{"formula": "RbCO2N5", "sg": "Cc", "xc": "r²SCAN with spin–orbit coupling", "energy separation of the spin-split valence bands [meV]": 1, "energy separation of the spin-split conduction bands [meV]": 0.00}